Calculated properties

| compound | space group | case | functional | remark | result |
|---|---|---|---|---|---|
| Cs4RbKBi2 | P-62m | - | DFT-PBEsol | - | average DOS within approximately ±0.4 eV of the Fermi level 0.752 states/eV per atom; configurational energy (P-6m2 ordering taken as zero) -0.996 meV/atom |
| Y6AsBi3Sb2 | C2 | +1.5% [100] uniaxial strain | TASK | - | average DOS within approximately ±0.4 eV of the Fermi level 0.074 states/eV per atom |
| Cu4Ag3In3Sn2 | R3m | - | DFT-r2SCAN | - | average DOS within approximately ±0.4 eV of the Fermi level 0.329 states/eV per atom |
| Ga6IrTeSe | P-62c | - | DFT-PBEsol | doubtful | average DOS within approximately ±0.4 eV of the Fermi level 0.315 states/eV per atom |
| Sr12Ag2AlIn | Cmmm | - | DFT-PBEsol | - | average DOS within approximately ±0.4 eV of the Fermi level 0.968 states/eV per atom |
| SrScS2 | Imma | ordered C2/m structure | DFT-HSE06 | - | average DOS within approximately ±0.4 eV of the Fermi level 0.332 states/eV per atom |
| Ba7Sb3N2 | I4/mmm | at 3 GPa | SG4 | - | average DOS within approximately ±0.4 eV of the Fermi level 0.450 states/eV per atom |
| Ta11W | Cmmm | +4.5% (001) biaxial strain, out-of-plane dimension fixed | DFT-r2SCAN | - | average DOS within approximately ±0.4 eV of the Fermi level 1.284 states/eV per atom; strain-induced change in total energy 93.75 meV/atom; mean biaxial stress (tension positive) 17.05 GPa |
| Sr4Ir4Ga2SiGe | I4mm | -1.2% [100] uniaxial strain | DFT-r2SCAN | - | average DOS within approximately ±0.4 eV of the Fermi level 0.460 states/eV per atom; strain-induced change in total energy 1.707 meV/atom; tension-positive uniaxial stress -1.912 GPa |
| CrV2CN2 | Fmmm | - | rev-vdW-DF2 | - | average DOS within approximately ±0.4 eV of the Fermi level 0.759 states/eV per atom; largest local spin magnetic moment μ_spin 1.293 Bohr magnetons |
| Sc4PAsBi2 | Imma | C2/m ordered phase, 62% dissimilar pairs | DFT-PBEsol | - | average DOS within approximately ±0.4 eV of the Fermi level 0.272 states/eV per atom; energy per atom referenced to the P2/m-ordered phase with 46% unlike pairs 48.85 meV/atom |
| Mn2Pd4InSn | R-3m | magnetic ordering: ferromagnetic | PBEsol+SOC | - | average DOS within approximately ±0.4 eV of the Fermi level 0.491 states/eV per atom; largest local spin magnetic moment μ_spin 3.852 Bohr magnetons; maximum absolute local orbital moment 0.012 Bohr magnetons |